First-principles data

At the r²SCAN+D3(BJ)-ATM level, the (112̄0) face of FrOsF₆ in R3̄ (4.0 Å film) shows a conduction band minimum below the vacuum level of 4.95 eV.

At the DFT-HSE06 level, the (1 1 0) face of Fr₅HF₄ in I4/m (13.7 Å film) shows a conduction band minimum below the vacuum level of 0.65 eV.

According to DFT-r2SCAN, the (1 1 0) face of BeSiSb₂ in I4̄2d (10.2 Å film) has a conduction band minimum below the vacuum level of 4.68 eV.

At the DFT-r2SCAN level, the (0 0 1) face of RbClF in I4/mmm (9.2 Å film) shows a conduction band minimum below the vacuum level of 2.84 eV.

According to r²SCAN+D3(BJ), a nanosheet of MgSb₂F₈ in C2/m (2 layers) has a conduction band minimum below the vacuum level of 1.48 eV.

According to DFT-r2SCAN, the (110) surface of SrPb2F6 in Immm (10.1 Å film) has a conduction band minimum below the vacuum level of 1.93 eV.

At the DFT-r2SCAN level, a nanosheet of RhTeBr in P3m1 (3 layers) (remark: doubtful) shows a conduction band minimum below the vacuum level of 3.97 eV.

At the PBEsol+D3(BJ) level, the (1 1 0) face of MgSnBi₂ in I4̄2d (7.1 Å film) shows a conduction band minimum below the vacuum level of 4.25 eV.

At the r²SCAN+D3(BJ) level, a nanosheet of CaSn₂O₃ in Pnma (1 layer) shows a conduction band minimum below the vacuum level of 2.62 eV.

At the HLE16 level, the (010) surface of SrCa4O5 in C2/m (3.4 Å film) shows a conduction band minimum below the vacuum level of 1.34 eV.

At the DFT (LDA) level, the (0 0 1) face of wolframite-type GaTaO₄ in P2/c (7.4 Å film) shows a conduction band minimum below the vacuum level of 4.17 eV.

According to DFT-PBEsol, the (101̄0) face of CsIBr₂ in R3̄m (14.8 Å film) has a conduction band minimum below the vacuum level of 3.98 eV.